First-principles data

We ran DFT-HSE06 on HfBa3S5 (P4/mmm, #123) and found that its calculated band gap E_g is 1.56 eV.
When Ta2Hg3O2F8 (P-1, #2) is calculated with r2SCAN+rVV10 with independent particles and HSE06's gap, where absorption reaches 1 per μm (remark: by direct transitions alone, 0.03 eV above the indirect gap), the absorption onset (α = 1 μm⁻¹) is 2.24 eV.
We ran DFT-r2SCAN on Ar2BiScF6 (Fm-3m, #225) and found that its static k value is 12.5.
When Al5CoZr (P4/mmm, #123) is calculated with phonons alone in r2SCAN, at 300 K, the electronic mean free path ℓ at T = 300 K calculated with r²SCAN is 17.3 nm.
When ZrGeTe3Se (P21/m) is calculated with DFT-r2SCAN, the E_f is -0.69 eV atom⁻¹.
When Ga8Li3 (Immm, #71) is calculated with DFT-PBE, the mean atomic volume is 19.0 Å^3/atom.
We ran DFT-r2SCAN on CrSmSe3 (Pnma, #62) (remark: 4f moments left out) and found that its magnetic moment is 0.00 μB/atom.
We ran DFT-r2SCAN on Pb4Rb2O7 (P-1, #2) and found that its E_f is -1.27 eV atom⁻¹.
We ran DFT-r2SCAN on NbSbO4 (Cc, #9) and found that its volumetric mass density is 5.62 g/cc, its energy relative to competing phases is 5 meV per atom and its cohesive energy per atom is 5.69 eV atom⁻¹. When NbSbO4 (stibiocolumbite, Pna21) is measured, the density is 5.68 g/cm³.
We ran r2SCAN+rVV10 on CaSrAs2 (P-62m, #189) and found that its E_f is -1.29 eV atom⁻¹.
We ran r2SCAN+rVV10 on ZnBaO2 (P3221, #154) and found that its magnetic moment is 0.00 μB/atom.
When SnCa (P4/mmm, #123) is calculated with DFT-r2SCAN, the modulus of elasticity in shear is 28 GPa and the Young's modulus of elasticity is 69 GPa.
When CaScAl4 (R-3m) is calculated with PBEsol with the coupling to phonons, the γ is 11.29 mJ/(mol K²).
When BiSeBr (Pnma, #62) is calculated with r2SCAN+rVV10, the volumetric mass density is 6.22 g/cc, the energy relative to competing phases is 19 meV per atom and the cohesive energy per atom is 2.86 eV atom⁻¹. In the lab, it shows a density of 6.94 g/cm³ (298 K, X-ray).
When Cu2ZrMg (Fm-3m, #225) is calculated with DFT-r2SCAN, the solar absorptivity of a planar surface is 44 %, the quasi-static Q_LSPR (−ε_1/ε_2) at 633 nm is 0.04, the reflectivity at 633 nm is 46 % and the visible light transmittance of a 10 nm thick film is 33 %.
When TiHg2CaF6 (Fm-3m, #225) is calculated with DFT-HSE06, the calculated band gap E_g is 2.03 eV.